At the r²SCAN level, a random alloy of SrZr0.875Sn0.125O3 in Pnma shows an E_f of -3.46 eV/atom.
According to r²SCAN+rVV10, a random alloy of Cd0.125Mg0.875GeAs2 in I-42d has an E_f of -0.32 eV/atom.
According to r²SCAN, rhombohedral Ti4CN3 in R-3m has an E_f of -1.72 eV/atom.
According to r²SCAN, tetragonal Li2Y5In9 in P4/nmm has an E_f of -0.58 eV/atom.
At the r²SCAN level, rhombohedral Cr2Se3 shows an E_f of -0.83 eV/atom. When Cr2Se3 (γ) is measured, the formation enthalpy is -246.7 kJ/mol (298.15 K, from Gibbs energy at 453 K and calorimetric entropies, electrochemical cell).
According to r²SCAN+rVV10, CaCdSn2Se4 in P2/m has an E_f of -0.92 eV/atom.
According to r²SCAN+rVV10, a random alloy of Hg0.933V0.067Se in F-43m has an E_f of -0.26 eV/atom.
At the r²SCAN level, a random alloy of YxBi1−xVO4 (x = 0.25) in I41/amd shows an E_f of -2.41 eV/atom.